Computed values

When SnSiO4 (P2/c) is calculated with rigid-ion Morse (force field), the volume per atom is 10.3 Å^3/atom.
We ran PET-OMAD-S (machine-learned potential) on BaCa4Cd (P4/mmm) (-1.5% (001) biaxial strain) (remark: without LO-TO splitting) and found that its maximum zone-center phonon frequency (no LO-TO splitting) is 158 cm⁻¹.
When BaMgO2 (Pnma) is calculated with PET-OMat-S (machine-learned potential), the incompressibility is 84 GPa.
We ran PET-OMat-S (machine-learned potential) on CrB-type ScSi and found that its minimum optical phonon frequency ω_min at the Γ point (imaginary modes negative) is 184.0 cm⁻¹.
We ran r2SCANh on Ac2Lu2Te5S (Cm) and found that its theoretical E_gap is 0.88 eV.
When CaY2TiO6 (R3) is calculated with evGW@r2SCAN, the theoretical E_gap is 7.06 eV.
When Na2LaSbTe4 (P2/m) is calculated with MS-B86bl, the hole effective mass (harmonic mean over directions) is 0.360 m_0.
When CaAgZnAl2 (Imm2) (using the SrAgZnAl2 cell parameters) is calculated with DFT-r2SCAN, the total EPC strength λ is 0.607 and the electron mean free path (EMFP) at 300 K is 6.221 nm.
We ran LAK on ZrNi2Cu (I4/mmm) and found that its volume per atom is 14.0 Å^3/atom.
We ran r2SCAN+SOC on InGa2BP3Sb (Amm2) and found that its electron band mass is 0.29 m_0.
When Mg3Pb2HgS6 (P3m1) is calculated with r2SCAN+rVV10 (remark: doubtful), the hole effective mass (harmonic mean over directions) is 0.975 m_0.
We ran DFT-r2SCAN on Nb2GaC (R-3m) and found that its phonon-limited in-plane resistivity ρ_ab at 300 K is 32.66 μΩ cm, its phonon contribution to the c-axis resistivity at 300 K is 34.81 μΩ cm, its total EPC strength λ is 0.785 and its electron mean free path (EMFP) at 300 K is 4.132 nm.